1. zinc orthotellurate (Zn₃TeO₆) in R3̄: r²SCAN modulus of rigidity 39 GPa, elastic modulus (E) 107 GPa
2. Lu4Hf3O12 in P-1: r²SCAN modulus of rigidity 83 GPa, elastic modulus (E) 217 GPa